Calculated properties

We ran r2SCAN+rVV10 on an orthorhombic (Pca2_1) Hf0.5Zr0.5O2(111) ferroelectric capacitor with Ru(0001) electrodes at zero bias (6 cation planes thick, ordered alloy, hcp Ru strained to fit the film, abrupt single-domain model, polarization counted from cubic fluorite, with 1/2 H added for each outermost cation at its top interface, polarized away from the top interface) (remark: not checked against measurements) and found that its change in conduction band offset at the top electrode relative to the stoichiometric interface is 0.08 eV.
When a shorted capacitor of polar (Pca21) Hf0.5Zr0.5O2 (001) between Mo(110) electrodes (8 cation planes thick, ordered alloy, bcc Mo strained to fit the film, abrupt single-domain model, polarization counted from cubic fluorite, with 1/6 O added for each outermost cation at its top interface, polarized away from the top interface) is calculated with RPBE on r2SCAN+rVV10 geometries (remark: not checked against measurements), the change in conduction band offset at the top electrode relative to the stoichiometric interface is -0.16 eV.
We ran PBEsol on r2SCAN+rVV10 geometries on a shorted capacitor of polar (Pca21) Hf0.5Zr0.5O2 (001) between W(110) electrodes (8 cation planes thick, ordered alloy, bcc W strained to fit the film, abrupt single-domain model, polarization counted from cubic fluorite, with Ta in place of all the outermost cations and 1/2 O added for each outermost cation at its top interface, polarized away from the top interface) (remark: not checked against measurements) and found that its change in conduction band offset at the top electrode relative to the stoichiometric interface is 0.30 eV.